Computed values

We ran r2SCAN+rVV10 on the (001) face of PdNi4S8 (space group No. 216) (film thickness 4.7 Å) and found that its surface energy is 0.52 J/m².
When the (100) face of Ag2CuInS4 (space group No. 82) (film thickness 8.4 Å) is calculated with HSEsol (remark: doubtful: it includes the strain energy of another functional's geometry), the surface energy is 0.20 J/m².
We ran optB88-vdW on the (010) face of W3Ag (space group No. 71) (film thickness 4.4 Å) (remark: doubtful: it includes the strain energy of another functional's geometry) and found that its surface energy is 2.21 J/m².
When the (11-20) face of Ni2In2Bi (space group No. 156) (film thickness 6.6 Å) is calculated with GGA-PBEsol, the surface energy is 0.80 J/m².
When the (100) face of VMo5 (space group No. 65) (film thickness 8.8 Å) is calculated with r²SCAN, the surface energy is 3.01 J/m².
We ran GGA-PBEsol on the (10-10) face of SrMgAl4 (space group No. 191) (film thickness 16.1 Å) and found that its surface energy is 1.15 J/m².
When the (11-20) face of ZrPdAg (space group No. 194) (film thickness 4.7 Å) is calculated with PET-OMAD-S (machine-learned potential), the surface energy is 1.35 J/m².
We ran HSE on the (100) face of Ca2Pt2In (space group No. 15) (film thickness 9.7 Å) (remark: doubtful: it includes the strain energy of another functional's geometry) and found that its surface energy is 1.05 J/m².
We ran DFT-LDA on the (110) surface of ZnSiSb2 (space group I-42d) (6.4 Å film) (remark: doubtful: it includes the strain energy of another functional's geometry) and found that its surface energy is 0.73 J/m².
We ran rev-vdW-DF2 on the (111) face of Rh3Sn (space group No. 221) (film thickness 11.3 Å) (remark: doubtful: it includes the strain energy of another functional's geometry) and found that its surface energy is 1.61 J/m².
We ran HSE on the (11-20) face of RbNaHg2Br6 (space group No. 148) (film thickness 10.7 Å) (remark: doubtful: it includes the strain energy of another functional's geometry) and found that its surface energy is 0.02 J/m².
We ran BLYP on the (001) face of Mo2IrNiGe2 (space group No. 115) (film thickness 18.9 Å) (remark: doubtful: it includes the strain energy of another functional's geometry) and found that its surface energy is 0.86 J/m².
When the (10-10) face of IrGa2 (space group No. 189) (film thickness 18.4 Å) is calculated with SevenNet-l3i5 (machine-learned potential), the surface energy is 0.91 J/m².
When the (11-20) face of Sn2Ge3C (space group No. 156) (film thickness 3.9 Å) is calculated with optB88-vdW (remark: doubtful: it includes the strain energy of another functional's geometry), the surface energy is 0.68 J/m².
We ran r2SCAN+SOC on the (001) surface of WRu12 (space group Im-3) (10.7 Å film) (remark: doubtful: it includes the strain energy of another functional's geometry) and found that its surface energy is 2.86 J/m².
When the (10-11) face of Ir3Sn4 (space group No. 166) (film thickness 7.1 Å) is calculated with rev-vdW-DF2 (remark: doubtful: it includes the strain energy of another functional's geometry), the surface energy is 1.06 J/m².